Calculated properties

formula & space group & functional & result \\
\hline
Li3NbO4 & C2/m & HISS & calculated lowest direct bandgap 4.936 eV \\
cubic CuZnBi & No. 216 & r2SCAN & cell volume per atom 20.1 Å³/atom \\
MgZrRhIn & F-43m & PBEsol & enthalpy of formation -0.41 eV atom⁻¹ \\
monoclinic Ba$_{2}$Sr$_{2}$AsSbBr$_{2}$ & No. 10 & r2SCAN+D3(BJ)-ATM & cell volume per atom 37.7 Å³/atom \\